Crystal  Space group  Method  Result
strontium selenogallate  I422  r2SCAN+rVV10  density 4.87 g/cm³; energy above competing phases 20 meV/atom; cohesive energy 3.90 eV/atom
InIr2La2  P4/mbm  r²SCAN  shear modulus 30 GPa; Young's modulus 81 GPa
AsCoLi  P4/nmm  r²SCAN  largest atomic moment 0.85 μB; magnetisation 0.00 T; size of the spin polarisation at Fermi level 0.0 %; lead of parallel spins over the best other order -9 meV per magnetic atom
AsMnNi  Pnma  PBE  formation energy -0.2 eV/atom